Simulation summary

ScPd3(100) grown on Cu(100), fit 3; r2SCAN+rVV10; separation work: 3.25 J m-2; shortest interfacial contact distance: 2.39 Å; Φ(ScPd3) − Φ(Cu): 0.128 eV
Ru2B3(10-11) grown on InTe(100); r2SCAN+rVV10; separation work: 1.82 J m-2; shortest interfacial contact distance: 2.38 Å; Φ(Ru2B3) − Φ(InTe): 0.483 eV
Fm-3m TiC(100) on Fm-3m Au(100); r2SCAN+rVV10; separation work: 1.95 J m-2; shortest interfacial contact distance: 2.21 Å; Φ(TiC) − Φ(Au): -0.493 eV
Fm-3m Tl2PtCl6(111) on R-3m KTbS2(0001); r2SCAN+rVV10; separation work: 0.415 J m-2; shortest interfacial contact distance: 3.00 Å; dipole potential step across the interface: 3.26 eV
P42/mnm CoGa3(001) on P63mc CdS(10-10); r2SCAN+rVV10 (remark: this method failed a lab check: work of separation); separation work: 1.20 J m-2
Na(100) grown on TmIn3(100); r2SCAN+rVV10; separation work: 1.05 J m-2; shortest interfacial contact distance: 3.22 Å; Φ(Na) − Φ(TmIn3): -1.61 eV
ZnAl2S4(100) grown on zinc-blende BN(100), fit 2; r2SCAN+rVV10; separation work: 1.16 J m-2; shortest interfacial contact distance: 1.86 Å; dipole potential step across the interface: 0.753 eV
YMg(100) grown on InGaP2(100) [zincblende (110)]; r2SCAN+rVV10 (remark: this method failed a lab check: work of separation); separation work: 2.76 J m-2